## CO/Ru(10-15) adsorption system
detailed balance with unit sticking on RPBE//rev-vdW-DF2 results
remark: the same calculation in rev-vdW-DF2 missed its lab check on binding energies
log10 of the desorption rate constant in s⁻¹ at 200 °C: 2.0
log10 of the desorption rate constant in s⁻¹ at 300 °C: 4.5
log10 of the desorption rate constant in s⁻¹ at 400 °C: 6.3

## amorphous oxide of In and Ga in the atomic ratio 3:1, O atom (bonded to 3 In and 1 Ga at 1.86 to 2.55 Å), defect-free, quenched sample 3
r²SCAN results
remark: such values missed their lab check; a learned potential made the glass
C_Q(¹⁷O): -2.76 MHz
quadrupolar asymmetry: 0.66

## gas-phase reaction Al(CH3CH(CH2)CH3)2I → Al(CH3CH(CH2)CH3)(CH3CHCH2)I + CH3
rev-vdW-DF2//PBE0-D3(BJ) results
remark: not checked against measurements
ΔH_298K of reaction: 304.9 kJ mol⁻¹

## the reaction SiH2OC(CH3)(CHC(CH3)(O))* → SiHOC(CH3)(CHC(CH3)(O))* + H* on Rh(111)
harmonic transition-state theory on rev-vdW-DF2 results
remark: this method missed its lab check on barriers; no saddle, as the path falls straight to the products; a reactant or product has no intact minimum; further bonds break past the saddle
log10 of the reverse reaction rate per site in s⁻¹ at unit coverages and 300 °C: 6.7

## single adatom of Cu on the Ir(111) substrate capped with one pseudomorphic Rh layer
r2SCAN+rVV10 results
remark: this method missed its lab check on metal adatoms; the program warned about an electronic state; the added element's arrangement is assumed
E_ads (vs. isolated atom, negative = bound): -3.497 eV

## gaseous SnO2, name: tin dioxide
ωB97M-V without VV10//ωB97X-D3(BJ) results
remark: not checked against measurements
isotropic static electronic polarizability: 6.15 Å³

## Ti substituting for Zr in a TiN(001)/monoclinic ZrO2(010)/TiN(001) stack, 2.0 Å from the electrode's outer plane at interface 1, at a site bonded to 1 N + 6 O, 9.2×10¹³ per cm²
r²SCAN results
remark: one site in one model
ΔN_Bader of the electrode due to the defect (positive for electrons gained): -0.26
minimum bond length at the Ti atom (Ti–O bond): 1.94 Å
atoms-in-molecules (AIM) net charge on the titanium atom: 2.10 e

## Ba3Ga2Al3 (P63/mmc), r2SCAN structure
r2SCAN + Boltzmann transport with a constant mean free path results
remark: not checked against measurements
transverse Lorentz-force magnetoresistance Δρ/ρ (mean over three axes, B × MFP = 100 T nm): 2.1 %
transverse Lorentz-force magnetoresistance Δρ/ρ (mean over three axes, B × MFP = 1000 T nm): 48 %
orbital LMR at B × MFP = 100 T nm (mean of three axes): 1.0 %
orbital LMR at B × MFP = 1000 T nm (mean of three axes): 14 %

## ZrAl (Cmcm), Zr on Al's site paired with one Al vacancy
RPBE + transition-state theory with r2SCAN vibrations results
remark: the same calculation in r2SCAN missed its lab check on diffusion in compounds
log10 Dd ∥ a (defect diffusivity in cm²/s, T = 300 °C): -16.1

## hydroxyl-covered (0001) face of alpha-Al2O3 bearing 15.3 bridged OH groups per square nanometre, intact adsorbed aniline, coverage 0.73 per nm²
r2SCAN on r2SCAN+rVV10 geometries results
adsorbate-induced vacuum level shift relative to the adsorbate-free surface: -0.12 eV

## single iridium solute atom on a substitutional site 2.1 Å below the (111) surface of copper
rev-vdW-DF2 results
vertical offset of Ir above the highest atoms of the clean substrate: -2.03 Å
distance of Ir from the ideal lattice position: 0.03 Å
closest iridium–copper contact distance: 2.55 Å
q_Bader(Ir): -0.55 e
Δr_max (host atoms): 0.05 Å

## Hf0.5Zr0.5O2:Ce (Pca2₁, Ce on 9.38% of cation sites), stress-free, one quasi-random Zr15Hf14Ce3O64 cell, uniform polarization reversal with oxygen crossing the cation planes, through Pbcm
r2SCAN+rVV10 results
remark: this method missed its lab check; real films switch at far lower fields
intrinsic coercive field from the maximum slope of the switching path, forward: 14.7 MV/cm
backward intrinsic coercive field (maximum-slope estimate from the switching path): 14.7 MV/cm

## aqueous half-reaction [CrO2F3(OH)]²⁻ + 3 H⁺ + 3 e⁻ ⇌ [CrF3(OH)2(H2O)]²⁻
ωB97M-V/C-PCM//B3LYP-D4 with no outer waters results
remark: the same calculation in ωB97M-V/SMD missed its lab check
E⁰ vs. standard hydrogen electrode: 1.75 V

## C (Fd-3m), recoiling C atom, bonded to 4 C, 184-atom cell at 0 K, kicked along [-0.04 -0.73 1], 35° from pointing at a bonded neighbour, on a line that passes 0.4 Å from the C atom 2.5 Å ahead
r2SCAN molecular dynamics results
maximum kinetic energy of any atom other than the PKA at a recoil energy of 11.9 eV: 2.0 eV
maximum kinetic energy of any atom other than the PKA at a recoil energy of 17.2 eV: 2.8 eV
maximum kinetic energy of any atom other than the PKA at a recoil energy of 20.6 eV: 3.3 eV
maximum kinetic energy of any atom other than the PKA at a recoil energy of 24.8 eV: 3.8 eV
maximum kinetic energy of any atom other than the PKA at a recoil energy of 27.1 eV: 4.1 eV
maximum kinetic energy of any atom other than the PKA at a recoil energy of 29.7 eV: 4.3 eV

## 4H-SiC (P63mc), Ge on Si's site next to a vacancy of Si, in the lowest form on its migration path
GGA-PBEsol results
remark: a rival form or path lies close; the pair may not be bound; not checked against measurements
charge-state -2 relaxation volume, Fermi level pinned to the valence band edge: 5.9 Å³
relaxation volume at charge -2, Fermi level at the bottom of the conduction band: 5.5 Å³

## (CH3)3CN adlayer on the Mo(111) surface, 1.2 nm² cell
rev-vdW-DF2 results
work function of the adsorbate-covered surface at 0.8 per nm²: 3.66 eV
mean atoms-in-molecules (Bader) net charge per adsorbate at 0.8 per square nanometre: -1.01 e
work function of the adsorbate-covered surface at 1.7 per nm²: 3.45 eV
mean atoms-in-molecules (Bader) net charge per adsorbate at 1.7 per square nanometre: -0.88 e
work function of the adsorbate-covered surface at 2.5 per nm²: 2.83 eV
mean atoms-in-molecules (Bader) net charge per adsorbate at 2.5 per square nanometre: -1.02 e

## MeOH adsorbed on bare bixbyite In2O3(111), coverage 0.56 per nm², intact
r2SCAN+rVV10 results
minimum O-In distance between adsorbate O and surface In: 2.33 Å
shortest hydrogen-to-acceptor distance, O-H···O, with the H from the adsorbate: 1.76 Å
largest-magnitude change in O-H bond length on adsorption (signed): 0.037 Å
largest-magnitude change in C-O bond length on adsorption (signed): 0.016 Å
largest-magnitude change in C-H bond length on adsorption (signed): -0.005 Å

## BP (F-43m), Lomer edge dislocation, Burgers vector 1/2⟨110⟩, line along ⟨110⟩, glide plane (001), core structure: 5/7 ring, dipole array with cores 15 Å apart
dielectric-dependent r2SCAN hybrid on r2SCAN geometries results
remark: the same calculation in HSE06 missed its lab check; the crystal between the cell's cores is strongly sheared
topmost filled level over both cores, measured from the top of the bulk valence band, at a bulk gap of 2.0 eV: 0.28 eV
LUMO energy above the bulk valence-band edge, both cores considered, with a bulk bandgap of 2.0 eV: 1.29 eV

## polar orthorhombic HfO2 (space group Pca2_1) with 12.5% of the cations replaced by Nb and 6.25% of the anions replaced by N, stress-free, one quasi-random Hf28Nb4O60N4 cell, single domain, axis 1 the long one and 3 along the polarization as counted from fluorite
r²SCAN results
remark: not checked against measurements
elastic tensor component C44: 94 GPa
elastic tensor component C55: 90 GPa
elastic tensor component C66: 133 GPa

## dissociative (e,2e) reaction of gas-phase MgF(NH2) leading to neutral Mg(NH2) and the F⁺ ion
CCSD(T)//ωB97X-D3(BJ) results
remark: not checked against measurements
thermochemical threshold Eth(0 K): 23.47 eV

## amorphous MoO3 slab with a surface OH density of 4.1 per nm², modeling the native oxide on molybdenum, reaction O-H* + MoO2(acac)2 → O-MoO(OH)(acac)2* (MoO2(acac)2 = bis(acetylacetonato)dioxomolybdenum), 1.46 nm² cell
optB88-vdW//r2SCAN+rVV10 results
remark: not checked against measurements; one patch of a glass that a learned potential made
ΔE_rxn (separated reactants → adsorbed products): -0.95 eV

## gaseous AlCl(OH2), name: aquachloroaluminium
ωB97M-V//ωB97X-D3(BJ) results
remark: not checked against measurements
VIE: 8.44 eV
adiabatic ionisation potential (AIP): 7.71 eV
adiabatic electron affinity (anion is a weakly bound complex of fragments): 0.07 eV
vertical electron detachment energy of the weakly bound anionic fragment complex: 0.51 eV

## aqueous cleavage of the Si-N bond of Si(OH)-NH at a corner of the cage Si4(NH)6, whose other corners bear H (a cluster model of silicon nitride) by water, 3 further explicit waters, in pure water, direct path with no adduct
ωB97M-V/SMD//B3LYP-D4 results
remark: this method missed its lab check
free energy of the pre-reaction complex with respect to the isolated reactants at 25 °C: 6.8 kJ mol⁻¹
G(TS) − G(separated reactants) at 25 °C for forming Si-O and breaking Si-N: 57.5 kJ mol⁻¹
G(product complex) − G(separated reactants) at 25 °C: -83.5 kJ mol⁻¹

## a-In–Ga–Zn–O with cation ratio In:Ga:Zn = 1:3:2, In atom (bonded to 6 O; 3.07 Å from the defect) at interstitial H (charge -1; as a hydroxyl; nearest metals Zn at 2.4 Å, Zn at 2.5 Å, Ga at 2.5 Å, Zn at 2.8 Å and In at 3.1 Å)
HSE06 on r2SCAN geometries results
remark: such values missed their lab check, which had only other elements; a learned potential made the glass; metals trap two of the electrons, and in HSE06 such forms are almost never as stable as charge +1; includes a lasting rearrangement of the glass
C_Q(¹¹⁵In): 115 MHz

## β-Si3N4 (0001) facet functionalized with NH2 at 6.0/nm² and NH at 6.0/nm², adsorbed product of the step N-AlMeCl* + NH3 → N-AlCl(NH2)* + CH4 (earlier: AlMe2Cl monomer binds at N-H and loses Me as CH4), coverage 0.67 per nm²
r2SCAN on r2SCAN+rVV10 geometries results
remark: the product may have lower forms
adsorbate-induced vacuum level shift relative to the adsorbate-free surface: 0.61 eV

## gaseous HfCl3I
ωB97X-D3(BJ) results
molecular dipole moment: 0.43 D

## an N vacancy near the interface of amorphous Al2O3 on amorphous Si3N4, 0.2 Å into the amorphous Si3N4 from interface 2, at a site bonded to 2 Al + 2 Si
HSE results
remark: one site in one model; this method missed its lab check
vertical charge transition level above the VBM of amorphous Si3N4 (charge 0 → -1): 3.31 eV
relaxation energy after the vertical transition from charge 0 to -1: 1.09 eV
vertical charge transition level above the VBM of amorphous Si3N4 (charge -1 → 0): 1.18 eV
relaxation energy after the vertical transition from charge -1 to 0: 1.04 eV
mass-weighted distortion ΔQ (0/-1): 2.1 amu^½ Å

## elementary step SiH3Cl* → SiH3* + Cl* on the Si-terminated (011) surface of MnP-type RhSi (axes b < a < c)
harmonic transition-state theory on rev-vdW-DF2 results
remark: this method missed its lab check on barriers; the saddle is mainly another motion than the bond's breaking
log10 of the rate constant of the forward reaction in s⁻¹ at 200 °C: 12.2
log10 of the rate constant of the forward reaction in s⁻¹ at 300 °C: 12.2
log10 of the rate constant of the forward reaction in s⁻¹ at 400 °C: 12.2
log10 of the reverse reaction rate per site in s⁻¹ at unit coverages and 300 °C: 2.7
log10 of the fraction of gas-phase collisions with the surface that lead to reaction at 300 °C: 0.0

## AlClI3 adsorbed on Al-terminated γ-TiAl(110)
r2SCAN+rVV10//rev-vdW-DF2 results
remark: the same calculation in rev-vdW-DF2 missed its lab check; a bond is so stretched that an adsorbate may be little more than its pieces; the slab's lower magnetic state isn't used
formation energy referenced to solid Al and gas-phase HCl, HI and H2: -5.98 eV

## CHC* → C2* + H* on N/Ti-terminated TiN(100)
rev-vdW-DF2 results
C-H bond length in the transition state (breaking bond): 1.33 Å
absolute value of the transition-state imaginary frequency, frozen slab: 1087 cm⁻¹
net Bader charge on the adsorbate in the activated complex: -0.77 e
zero-point energy correction to the forward activation energy: -0.15 eV

## an extra Cl atom in amorphous Ti37Al27C36, mean over cells
r2SCAN on a learned potential's geometries results
remark: a learned potential made the glass
mean hop length along the easiest endless path: 1.3 Å

## interstitial H in amorphous In-Zn-O with an In/Zn atomic ratio of 1/3, 153-atom sample no. 5, Fermi level at the conduction band minimum, against ½H2
r²SCAN results
remark: a learned potential made the glass; the activation energy is too high, to judge by measurements
E_form,min + E_mig (long-range), charge +1: -0.08 eV